Simulation summary

formula & symmetry & system & method & remark & result \\
\hline
NaH₄O₂I & P-1 & tellurium-for-iodine substitution (Te_{I}), 1 in 6 & DD-RSH-CAM & - & computed highest occupied to lowest unoccupied eigenvalue gap 3.510 eV; total spin magnetic moment of the cell 1 Bohr magnetons; highest spin moment of any atom 0.596 Bohr magnetons \\
C14 Laves phase ScTc2 & P63/mmc & neutral Sc vacancy, 36-atom cell, Sc-rich & optB88-vdW & doubtful: it includes the strain energy of another functional's geometry & ΔEf 4.15 eV \\
CuPt₅W₄(101) surface & P4/mmm & 10.8 Å film & HSE06 & - & electron work function 4.78 eV \\
RuV₅ & Cmmm & - & r²SCAN & - & ρ 7.453 g/cm3; mean distance to the closest neighbouring atom 2.555 Å; a-axis length 4.264 Å; b 12.53 Å; lattice parameter c 2.967 Å; avg. distance from V to its 8 NNs 2.579 Å \\
NiAs-type SnIr(010) surface & - & 10.3 Å film & SOGGA & - & E_surf 1.47 J/m² \\
Ni₅PtCoFe & P4/mmm & lead-for-platinum substitution (Pb_{Pt}), 1 in 4 & GGA-PBEsol & - & average DOS within approximately ±0.4 eV of the Fermi level 1.086 states/eV per atom; spin polarization around the Fermi energy -52.84 %; total spin magnetic moment of the cell 30.13 Bohr magnetons; highest spin moment of any atom 2.839 Bohr magnetons \\
Fe₂SrOS₂ & Pmmn & gallium-for-iron substitution (Ga_{Fe}), 25% Ga & r²SCAN & not the ground state & spin polarization around the Fermi energy -99.69 %; total spin magnetic moment of the cell 11 Bohr magnetons; highest spin moment of any atom 3.292 Bohr magnetons \\
GaZn₃Pt₄(100) surface & I4/mmm & 8.0 Å film & GGA-PBEsol & - & average DOS within approximately ±0.2 eV of the Fermi level 0.329 states/eV per atom \\
perovskite TiGdO₃ & - & - & GGA-PBEsol & doubtful & average DOS within approximately ±0.4 eV of the Fermi level 0.552 states/eV per atom; spin polarization around the Fermi energy -72.01 %; highest spin moment of any atom 6.702 Bohr magnetons \\
CaHgO2 & P63/mmc & (11-20) surface, 5.3 Å film & LDA & doubtful: it includes the strain energy of another functional's geometry & E_surf 0.79 J/m² \\
CaBaAs₂(11-20) surface & P-6m2 & 11.8 Å film & PET-OMat-S+D3(BJ) (machine-learned potential) & - & E_surf 0.86 J/m² \\
Ba2SrCa & F-43m & neutral Ba-on-Ca antisite, 32-atom cell, from the pure elements & MACE-MPA-0 (machine-learned potential) & - & ΔEf 0.01 eV \\
AlIn₃As₂Sb₂ & R3m & gallium-for-indium substitution (Ga_{In}) (next to 1 As and 3 Sb), 1 in 12 & r²SCAN & - & computed highest occupied to lowest unoccupied eigenvalue gap 0.000 eV \\
Tl₄Sc₂InLuSe₈ & C2/m & - & GGA-PBEsol & - & formation energy referenced to the P2/m phases of LuScTl₂Se₄ and InScTl₂Se₄ 6.515 meV atom⁻¹ \\
PdMnO₄ & C2/m & - & HSE06 & not the ground state & harmonic average of the effective mass of holes over crystal directions 1.780 m_0; highest spin moment of any atom 2.841 Bohr magnetons \\
Pd₃PtSr₂Si₄ & C222 & nickel-for-palladium substitution (Ni_{Pd}) (4-fold site), 1 in 9 & GGA-PBEsol & - & substitution energy 0.51 eV \\
PbSnPd₄Sc₄ & P4/m & - & r²SCAN & - & atomic volume 19.2 Å³ per atom \\
Ga₄InPN₃Sb & Cm & - & WC & - & average DOS within approximately ±0.4 eV of the Fermi level 0.149 states/eV per atom \\
Zn₂Cd₃Se₂Te₃(11-20) surface & R3m & 4.4 Å film & HSE06 & - & computed VBM–CBM gap 2.84 eV \\
NiPd₄Fe₄ & I4/mmm & - & HSE06 & - & average DOS within approximately ±0.2 eV of the Fermi level 0.276 states/eV per atom; spin polarization around the Fermi energy -22.07 %; highest spin moment of any atom 3.373 Bohr magnetons \\
Hf2AsP & R-3m & Zr substituting for Hf, 1 in 32 & r²SCAN & - & substitution energy -0.37 eV \\
TaGaO₄(100) surface & C2/m & 6.0 Å film & r²SCAN & - & computed Eg (direct) 2.164 eV \\
Sn₃RuLa(100) surface & I4mm & 7.1 Å film & GGA-PBEsol & - & E_surf 1.06 J/m² \\
BiGaSr₄(110) surface & C2/c & 15.1 Å film & vdW-DF2 & doubtful: it includes the strain energy of another functional's geometry & E_surf 0.48 J/m² \\
CdSrAsI & R-3m & - & rVV10 & - & elastic stiffness c13 14.26 GPa; elastic stiffness c33 36.01 GPa; elastic stiffness c44 9.71 GPa; νH 0.279 \\
Sn₇MgO₈ & I4mm & aluminum-for-tin substitution (Al_{Sn}) (site 4 of 7), 1 in 14 & r2SCAN+D3(BJ) & - & a-axis length 3.777 Å; lattice parameter c 37.24 Å; mean distance between the dopant and its 4 nearest neighbours 1.839 Å; volumetric strain based on volume per atom -3.295 % \\
PtRhScMg & F-43m & - & GGA-PBEsol & - & bulk modulus K 145 GPa \\
Fe3Co & Cmmm & neutral Co vacancy, 32-atom cell & r²SCAN & - & average DOS within approximately ±0.4 eV of the Fermi level 0.509 states/eV per atom; spin polarization around the Fermi energy -49.41 %; total spin magnetic moment of the cell 77.1 Bohr magnetons; highest spin moment of any atom 2.977 Bohr magnetons \\
CaPS₃ & - & selenium-for-phosphorus substitution (Se_{P}) in a sheet, 1 in 6 & r²SCAN & doubtful: the cell's symmetry or starting geometry may have kept it from a lower structure & VBM depth below vacuum 6.19 eV \\
Co₃Ru(11-20) surface & P-6m2 & 7.7 Å film & HSE06 & - & magnetic moment per atom 1.79 μB/atom \\
Ir₃Ca₅S₆O₆ & P-62m & - & SevenNet-l3i5 (machine-learned potential) & - & bulk modulus K 64 GPa \\
Co₄TaZr & F-43m & iridium-for-cobalt substitution (Ir_{Co}), 1 in 16 & r2SCAN+rVV10 & - & average DOS within approximately ±0.4 eV of the Fermi level 1.034 states/eV per atom; spin polarization around the Fermi energy -0.59 %; total spin magnetic moment of the cell 19.68 Bohr magnetons; highest spin moment of any atom 1.496 Bohr magnetons \\